Computed values

## KNaNbOF<sub>5</sub> in P4/nmm, tetragonal
r²SCAN+rVV10 results
rigidity modulus: 13 GPa
Young's modulus: 36 GPa

## CaCuBi in P6<sub>3</sub>mc, hexagonal
r²SCAN+rVV10 results
rigidity modulus: 27 GPa
Young's modulus: 65 GPa

## LiTcO<sub>4</sub> in C2/c, monoclinic
HSE06 results
calculated minimum vertical gap between the valence and conduction bands: 4.51 eV

## Ra<sub>2</sub>LaTaO<sub>6</sub> in Fm-3m, cubic
HSE06 results
mean atomic volume: 16.7 Å3/atom

## Bi2GaTe3Cl3 in R-3
r²SCAN+rVV10 results
E<sub>form</sub>: -0.71 eV atom⁻¹

## Ba3PtSn in Pnma
r2SCAN results
mean atomic volume: 42.0 Å3/atom

## WCl4 in P21/c
r²SCAN+U+rVV10 results
E<sub>form</sub>: -0.94 eV atom⁻¹
experiment: WCl4 (C2/m): formation enthalpy = -443.1 kJ/mol (298 K)

## TlCdO<sub>2</sub>Br in P2<sub>1</sub>/m, monoclinic
r²SCANh results
mean atomic volume: 19.9 Å3/atom

## LuHfNi<sub>2</sub>P<sub>2</sub> in P6<sub>3</sub>/mmc, hexagonal
r2SCAN results
mean atomic volume: 15.1 Å3/atom

## Rb<sub>2</sub>AuInI<sub>6</sub> in C2/m, monoclinic
r²SCAN+rVV10 results
E<sub>form</sub>: -0.91 eV atom⁻¹

## Rb2KFeF6 in Fm-3m
the calculation of magnetocrystalline anisotropy (cubic symmetry alone, to second order) results
magnetic anisotropy energy density K calculated self-consistently with r²SCAN: 0.00 MJ/m³
magnetocrystalline anisotropy energy per magnetic site in r2SCAN with self-consistent spin-orbit coupling: 0.000 meV
self-consistent r2SCAN anisotropy field: 0.0 T
theoretical maximum BH product from self-consistent r2SCAN calculations: 0 kJ/m³
dimensionless magnetic hardness calculated self-consistently with r²SCAN: 0.00

## CoGa<sub>2</sub>Se<sub>4</sub> in I-4, tetragonal
r2SCAN results
max. atomic moment: 2.36 μB
magnetisation μ<sub>0M</sub>: 0.00 T
energy change from FM to the most stable non-FM ordering: -14 meV per magnetic atom

## TlGd3N in Pm-3m, No. 221
r2SCAN results
calculated E<sub>gap</sub>: 0.00 eV

## Bi<sub>2</sub>VO<sub>5</sub> in Cmc2<sub>1</sub>, orthorhombic
r2SCAN results
remark: the magnetic order is undecided
net magnetization: 0.12 Bohr magnetons per atom

## GdAl2Ge2 in P-3m1
PBE results
max. atomic moment: 6.91 μB
magnetisation μ<sub>0M</sub>: 0.76 T
magnitude of the spin polarisation P at the Fermi energy: 28 %
energy change from FM to the most stable non-FM ordering: 2 meV per magnetic atom

## InAlS<sub>2</sub> in I4/mcm, tetragonal
r2SCAN results
E<sub>form</sub>: -0.93 eV atom⁻¹

## CuFeO(OH)<sub>2</sub>F in P2<sub>1</sub>, monoclinic
r²SCAN+rVV10 results
E<sub>form</sub>: -1.36 eV atom⁻¹

## MgBe<sub>5</sub>N<sub>4</sub> in P6<sub>3</sub>mc, hexagonal
PBE results
E<sub>form</sub>: -0.98 eV atom⁻¹

## HgNiO<sub>2</sub> in P6<sub>3</sub>/mmc, hexagonal
r²SCAN+rVV10 results
net magnetization: 0.00 Bohr magnetons per atom

## Bi<sub>4</sub>NiCoO<sub>8</sub> in P4cc, tetragonal
r²SCAN+U results
density ρ: 8.47 g/cm³
formation energy ΔE<sub>cp</sub> relative to the most competing phases: 47 meV atom⁻¹

## BaZn2BiAs in Pnma
r2SCAN results
calculated E<sub>gap</sub>: 0.00 eV

## TlScCr<sub>2</sub>O<sub>8</sub> in P-3m1, trigonal
r2SCAN results
net magnetization: 0.00 Bohr magnetons per atom

## Rb<sub>2</sub>KFeF<sub>5</sub> in Fmmm, orthorhombic
r²SCAN+U results
net magnetization: 0.00 Bohr magnetons per atom

## IrTeI in P2<sub>1</sub>/m, monoclinic
r²SCAN+D4 results
mean atomic volume: 28.2 Å3/atom

## ScTi<sub>3</sub>Mn<sub>2</sub>Fe<sub>6</sub> in P3m1, trigonal, j: 0.57, double counting: fixed, kelvin: 600
PBEsol+DMFT at 600 K with J = 0.57 eV and a fixed double counting, paramagnetic results
DMFT-calculated electronic gap of the paramagnet: 0.0 eV
DMFT mass enhancement: 1.6
DMFT-calculated electronic heat capacity coefficient per f.u.: 101.2 mJ/(mol K²)
DMFT long-time local moment along one axis in the paramagnetic state, maximum over sites: 0.6 μB
largest equal-time local moment along one axis in DMFT: 2.07 μB

## Li4NiFe3O8 in C2/m
r²SCAN+U results
max. atomic moment: 3.98 μB
magnetisation μ<sub>0M</sub>: 0.00 T
energy change from FM to the most stable non-FM ordering: -5 meV per magnetic atom

## HfZrO2 in P-6
r2SCAN results
net magnetization: 0.00 Bohr magnetons per atom

## LiAl(OH)<sub>4</sub> in Pm, monoclinic
r²SCAN+rVV10 results
mean atomic volume: 7.0 Å3/atom

## PuRu2Si2 in I4/mmm
r2SCAN results
net magnetization: 0.00 Bohr magnetons per atom

## Zr3Ti2Ir3 in P63/mcm
r2SCAN results
density ρ: 11.01 g/cm³
formation energy ΔE<sub>cp</sub> relative to the most competing phases: 1 meV atom⁻¹
cohesion energy: 6.85 eV atom⁻¹
DOS at E<sub>F</sub>: 0.83 per eV per atom

## Sr2NiRuO6 in Fm-3m
r2SCAN results
net magnetization: 0.40 Bohr magnetons per atom

## Th3O4S2 in I4/mmm
r²SCAN+rVV10 results
density ρ: 9.15 g/cm³
formation energy ΔE<sub>cp</sub> relative to the most competing phases: 2 meV atom⁻¹
cohesion energy: 7.75 eV atom⁻¹